formula  case  method  remark  isotropic ⁷³Ge hyperfine coupling a [MHz]  axial ⁷³Ge hyperfine coupling b (A∥ = a + 2b) [MHz]
α-germanium  In_{Ge}–S_{Ge} complex, at the measured lattice, charge 0, spin 1/2, about C3v symmetry, nucleus: Ge with 4 Ge at 2.45 to 2.46 Å, 9.8 Å from the atom with the most spin, mean of 3 alike  hybrid DFT (HSE06)  the cell is far too small for this state; sensitive to the k-mesh; rough, as it's sensitive to the k-mesh; the isotropic part lacks core polarization  -6.21  -0.09